First-principles data

We ran rev-vdW-DF2 on N substituting for S in an isolated 2H-MoS2 monolayer biaxially stretched by 2% (remark: such values missed their lab check) and found that its (+/0) defect level above the top of the valence band is -0.11 eV, its (+/0) defect level below the bottom of the conduction band is 1.42 eV, its ε(+1/0) vs. vacuum is -6.17 eV, its (0/−) defect level above the top of the valence band is 0.78 eV, its (0/−) defect level below the bottom of the conduction band is 0.53 eV and its ε(0/-1) vs. vacuum is -5.27 eV.

We ran r2SCAN with HSE06 band edges on a Zn_i center in alpha-Si3N4 (remark: a lower state may be missing; the guest may have taken a host atom's site; an unsure finite-size correction; the host's gap may be too narrow) and found that its (0/3−) defect level above the top of the valence band is 5.50 eV and its (0/3−) defect level below the bottom of the conduction band is 0.64 eV.

We ran HSE06 on a Re_i center in diamond cubic Si (Fd-3m, #227) (net spin 0 μB at charge +1 and 1 μB at charge 0) and found that its (+/0) defect level above the top of the valence band is 0.77 eV and its (+/0) defect level below the bottom of the conduction band is 0.36 eV. Experimentally, Si (Fd-3m) has a defect level below the conduction band of 0.35 eV (for Re, donor, probably interstitial) and a defect level below the conduction band of 0.35 eV (for Re, donor, interstitial, DLTS).

When a Ru_Ba center in tetragonal BaTiO3 is calculated with HSE06 (remark: the perfect host is probably unstable at 0 K; less sure for a partly filled d or f shell; a charge may not be stable; the host's gap is unsure), the (−/2−) defect level above the top of the valence band is 3.37 eV and the (−/2−) defect level below the bottom of the conduction band is 0.00 eV.

When the V_In-V_O associate in InGaZnO4 (P2/m, #10) (with its cations ordered, in its lowest form at each charge) is calculated with HSE06 (remark: not checked against measurements), the (0/−) defect level above the top of the valence band is 1.12 eV, the ∂(ε(0/-1) − E_VBM)/∂P is -9 meV/GPa and the ∂(E_CBM − ε(0/-1))/∂P is 32 meV/GPa.

We ran HSE06 on an Ag_i center in m-HfO2 (net spin 1 μB at charge 0 and 0 μB at charge -1) (remark: one charge is never the lowest (negative U)) and found that its (0/−) defect level above the top of the valence band is 4.61 eV and its (0/−) defect level below the bottom of the conduction band is 1.11 eV.

We ran r2SCAN+rVV10 on r2SCAN geometries on an interstitial Zn atom in a-SiOₓ (x = 1.75) (mean over cells' lowest sites) (remark: not checked against measurements; the glass is a bond-switching model) and found that its (2+/0) defect level above the top of the valence band is 1.04 eV.

When an Os_Ga center in wurtzite GaN (net spin 2 μB at charge +3 and 1 μB at charge +2) is calculated with DD-r2SCAN, the (3+/2+) defect level above the top of the valence band is 0.65 eV and the (3+/2+) defect level below the bottom of the conduction band is 3.04 eV.

When an Ir_Ge center in α-GeTe is calculated with DD-RSH-CAM (remark: spin-orbit coupling matters here, and is left out; less sure for a partly filled d or f shell; this method missed its lab check), the (+/3−) defect level above the top of the valence band is 0.23 eV and the (+/3−) defect level below the bottom of the conduction band is 0.32 eV.

When an Au_i center in monoclinic Ga2O3 is calculated with HSE06 (remark: a lower state may be missing; spin-orbit coupling matters here, and is left out; less sure for a partly filled d or f shell; the host's gap may be too narrow; this method missed its lab check), the (3+/+) defect level above the top of the valence band is 1.24 eV and the (3+/+) defect level below the bottom of the conduction band is 2.99 eV.

We ran HSE06 on the O_N-H_i associate in c-BN (in its lowest form at each charge) (remark: the pair may not be bound; not checked against measurements) and found that its (2+/0) defect level above the top of the valence band is 2.46 eV, its ∂(ε(+2/0) − E_VBM)/∂P is -1 meV/GPa and its ∂(E_CBM − ε(+2/0))/∂P is 5 meV/GPa.

When Pt on Si's site in 4H-SiC (P63mc) (on the hexagonal site of Si, net spin 0 μB at charge +2 and 1 μB at charge +1) is calculated with HISS (remark: this method missed its lab check), the (2+/+) defect level above the top of the valence band is 0.72 eV and the (2+/+) defect level below the bottom of the conduction band is 2.96 eV.

We ran rev-vdW-DF2 on substitutional O2 on the Se site in freestanding single-layer 1T-HfSe2 (remark: the same atoms are lower as another defect; an unsure charge correction; such values missed their lab check) and found that its (2+/0) defect level above the top of the valence band is -0.64 eV, its (2+/0) defect level below the bottom of the conduction band is 1.21 eV and its ε(+2/0) vs. vacuum is -6.33 eV.

We ran r2SCAN+rVV10 with HSE06 band edges on interstitial H in 1T-HfS2 (P-3m1) and found that its (+/−) defect level above the top of the valence band is 1.60 eV and its (+/−) defect level below the bottom of the conduction band is 0.26 eV.

When interstitial Mo in amorphous TiO2 (mean over cells' lowest sites) is calculated with DD-PBE0 on r2SCAN geometries (remark: not checked against measurements; a learned potential made the glass; charge or spin leaves the guest in some cells; an electronic state is unsure), the (5+/4+) defect level above the top of the valence band is 2.91 eV and the (4+/3+) defect level above the top of the valence band is 3.09 eV.

When a Ta_In center in ordered In0.75Al0.25As (P-43m, #215) (an ordered alloy) is calculated with G0W0 from r2SCAN + r2SCAN+rVV10 relaxation energies (remark: spin-orbit coupling matters here, and is left out; less sure for a partly filled d or f shell; not converged with the cell's size; not checked against measurements), the (2+/+) defect level above the top of the valence band is 0.56 eV.

When S-site Te in free-standing 1T-SnS2 single layer is calculated with dielectric-dependent range-separated hybrid r2SCAN (remark: such values missed their lab check), the (2+/0) defect level above the top of the valence band is 0.83 eV, the (2+/0) defect level below the bottom of the conduction band is 2.75 eV and the ε(+2/0) vs. vacuum is -7.20 eV.

We ran DD-r2SCAN on a Ru_Al center in α-Al2O3 (R-3c, #167) (net spin 2 μB at charge -3 and 1 μB at charge -4, in a metastable form at charge -3) (remark: one charge is never the lowest (negative U); an unsure charge correction) and found that its (3−/4−) defect level above the top of the valence band is 9.30 eV and its (3−/4−) defect level below the bottom of the conduction band is 0.85 eV.

When an Au_i center in wurtzite AlN is calculated with DD-RSH-CAM (remark: a lower state may be missing; spin-orbit coupling matters here, and is left out; less sure for a partly filled d or f shell; this method missed its lab check), the (+/−) defect level above the top of the valence band is 4.95 eV and the (+/−) defect level below the bottom of the conduction band is 1.45 eV.

When interstitial W inside the layer in free-standing monolayer WSe2 (2H) under 2% biaxial compression is calculated with HSE06 (remark: the same atoms are lower as another defect; such values missed their lab check), the (2+/+) defect level above the top of the valence band is -0.05 eV, the (2+/+) defect level below the bottom of the conduction band is 2.20 eV, the ε(+2/+1) vs. vacuum is -5.46 eV, the (+/0) defect level above the top of the valence band is 0.18 eV, the (+/0) defect level below the bottom of the conduction band is 1.97 eV and the ε(+1/0) vs. vacuum is -5.23 eV.

When Zr on Mo's site in free-standing monolayer 2H-MoTe2 is calculated with HSE06 (remark: such values missed their lab check), the (0/−) defect level above the top of the valence band is 0.60 eV, the (0/−) defect level below the bottom of the conduction band is 0.97 eV, the ε(0/-1) vs. vacuum is -4.61 eV, the (−/2−) defect level above the top of the valence band is 1.26 eV, the (−/2−) defect level below the bottom of the conduction band is 0.31 eV and the ε(-1/-2) vs. vacuum is -3.95 eV.

When Sn on Ta's site in Ta3N5 (Cmcm) (on the 8f site with 6 N neighbours at a mean 2.09 Å) is calculated with HSE06 (remark: not checked against measurements), the (3+/−) defect level above the top of the valence band is 0.64 eV and the (3+/−) defect level below the bottom of the conduction band is 1.63 eV.

When Si on La's site next to a vacancy of O in hexagonal La2O3 (P-3m1) (in its lowest form at each charge) is calculated with HSE06 (remark: its two charges lie on unlike sites or axes; not checked against measurements), the (2+/+) defect level above the top of the valence band is 4.03 eV, the ∂(ε(+2/+1) − E_VBM)/∂P is -2 meV/GPa and the ∂(E_CBM − ε(+2/+1))/∂P is 8 meV/GPa.

When a Ce_Si center in low quartz (SiO2) is calculated with G0W0 from r2SCAN + r2SCAN relaxation energies (remark: less sure for a partly filled d or f shell; the host's gap may be too narrow; not converged with the cell's size; not checked against measurements), the (0/−) defect level above the top of the valence band is 5.39 eV.